Calculations on Ir12Co2Ni [I4/m] with PET-OMat-S (machine-learned potential) yield a B$_0$ of 295 GPa. With PET-OMAD-S (machine-learned potential), we obtain for Cu2Au3Sn [P1] a ΔE$_f$ of -0.03 eV atom⁻¹. Calculations on TaSr$_2$RbO$_5$ [Immm] with r²SCAN+rVV10 yield a mean atomic volume of 15.9 Å^3/atom. With DFT-r2SCAN, we obtain for the V$_\text{Ta}$ (q = 0) defect (next to 3 Mo and 11 Ta) in MoTa$_7$ [R-3m] (Mo-rich environment, 32 atoms per supercell) a formation enthalpy of 4.02 eV. Calculations on Cu$_4$NiCo(11-20) [P3m1] (film thickness 5.0 Å) with AM05 (remark: doubtful: it includes the strain energy of another functional's geometry) yield a surface energy γ of 2.59 J/m². Calculations on the Zr$_\text{Hf}$ defect in perovskite calcium hafnium sulfide (site fraction 1/8) with DFT-HSE06 yield a calculated maximum bandgap in the neighbourhood of the Fermi energy of 2.273 eV and a calculated energy separation between the highest filled and lowest empty states of 2.273 eV. Calculations on Al$_3$PdCa$_3$Ge$_2$ [P-62m] with DFT-PBEsol yield an elastic stiffness constant C$_{33}$ of 130.9 GPa, an elastic stiffness constant C$_{44}$ of 67.64 GPa, a Poisson's ratio (Voigt–Reuss–Hill average) of 0.217, a polycrystalline longitudinal sound velocity of 5.736 km s⁻¹, a v$_t$ (polycrystal) of 3.448 km s⁻¹ and a Debye temperature from elastic constants of 418.6 K. Calculations on MnRb$_2$F$_5$ [P4/mmm] with DFT-PBEsol (remark: not the ground state) yield a net spin moment of 0.50 μB/atom. With DFT-r2SCAN, we obtain for Cr$_6$W$_7$ [R-3m] a unit-cell parameter a of 4.831 Å, a cell length c of 26.88 Å, a density ρ of 14.66 g/cm^3, an average distance from each atom to its closest neighbor of 2.527 Å and a minimum distance between any two atoms of 2.370 Å. Calculations on BeNa$_2$GeSe$_4$ [I-4] with AM05 yield a ΔE$_f$ of -0.73 eV atom⁻¹. With DFT-PBEsol, we obtain for Hg$_2$CdZn$_3$S$_6$ [P1] a direction-averaged hole mass m$_h$ (harmonic mean) of 0.297 m_e, a VRH shear modulus G of 23.82 GPa, a Hill-averaged Young's modulus of 64.06 GPa, a highest Γ-point phonon frequency of the simulation cell of 322.7 1/cm, a ΔE$_{mix}$ vs. Cmc21 Cd$_2$HgS$_3$ and Cmc21 Zn$_2$HgS$_3$ of 4.352 meV atom⁻¹ and a Poisson's ratio (Voigt–Reuss–Hill average) of 0.344. With r²SCAN+rVV10, we obtain for CSi$_2$Ge [Pmn2$_1$] (remark: doubtful: it includes the strain energy of another functional's geometry) a ΔE$_{mix}$ vs. Pmmn CSi$_3$ and Pmmn CGe$_3$ of 9.914 meV atom⁻¹. With r²SCAN+rVV10, we obtain for NiTaSi(11-20) [R-3m] (film thickness 7.7 Å) a work function φ of 4.47 eV. With HSEsol, we obtain for Al$_2$In$_3$N$_4$As(11-20) [R3m] (film thickness 5.3 Å) an electron affinity of 4.42 eV. Calculations on RbSrCl3 [Pnma] with HISS yield a calculated energy gap of 7.36 eV. Calculations on the V$_\text{Sc}$ (q = 0) defect (site 3 of 3) in Cu$_4$Sc$_3$Y [P4/mmm] (32-atom cell, chemical potentials of the pure elements) with DFT-r2SCAN yield a formation enthalpy of 2.79 eV. Calculations on Cd substituting for Au in Ba2Au [P-3m1] (1 in 9) with DFT-r2SCAN yield a substitution energy of 1.50 eV. Calculations on the V$_\text{S}$ (q = 0) defect (site 2 of 3) in Pb$_8$S$_5$Se$_3$ [P-1] (32-atom cell, chemical potentials of the pure elements) with PET-OMAD-S (machine-learned potential) yield a formation enthalpy of 2.12 eV. Calculations on a thin film exposing the (100) face of NiIrSrSb$_2$ (thickness t ≈ 11 Å (ordered-cell indices), Ru substitution at the outermost Ir sites) with DFT-PBEsol yield an average distance from each atom to its closest neighbor of 2.656 Å, an out-of-plane distance between the outermost atoms of 9.718 Å and a minimum distance d$_{min}$ from a substitution site to any atom in the rest of the slab of 2.551 Å. Calculations on the V$_\text{La}$ (q = 0) defect in AlZnYLa [F-43m] (32-atom host supercell) with DFT-PBEsol yield an electronic density of states near the Fermi level (within about 0.4 eV) of 0.814 states/eV per atom. With DFT-HSE06, we obtain for MnRbCs$_2$O$_4$(1 0 0) [Imm2] (film thickness 9.4 Å) an electron affinity of 1.67 eV. Calculations on Ag$_2$Au$_2$La(1 0 0) [I4/mmm] (film thickness 4.0 Å) with DFT-PBEsol yield an electronic density of states near the Fermi level (within about 0.2 eV) of 0.806 states/eV per atom. With HSE12s, we obtain for the Y$_\text{In}$ defect in D022 InPd$_3$ (20% Y substitution) an electronic density of states near the Fermi level (within about 0.4 eV) of 0.253 states/eV per atom. With DFT-r2SCAN, we obtain for InAgPtSc(1 1 0) [F-43m] (film thickness 4.7 Å) an electronic density of states near the Fermi level (within about 0.2 eV) of 0.667 states/eV per atom.